DFT results

Ni3 O8 Pb2 Zr2 (space group I4/mmm); DFT (LDA); magnetization M 0.00 μB per atom
Sc2MnFeO6 (space group Fm-3m); PBE+U; magnetization M 0.74 μB per atom
Cu1 Li1 O4 V2 (space group Imma); DFT-r2SCAN; magnetization M 0.09 μB per atom
As2 Mn2 O8 Sr1 (space group R-3); DFT-r2SCAN; magnetization M 0.00 μB per atom
Y2MnP3 (space group P63/mmc); DFT-PBE; magnetization M 0.00 μB per atom
Mn2 O1 Se1 (space group P-4m2), (001)-plane biaxial strain: +1%; DFT-PBEsol; magnetization M 0.00 μB per atom
Cu3 Ge1 O6 Sn2 (space group Pmm2), P = 6 GPa; DFT (LDA); magnetization M 0.16 μB per atom
PrFeS3 (space group Pm-3m); DFT-PBEsol; magnetization M 0.93 μB per atom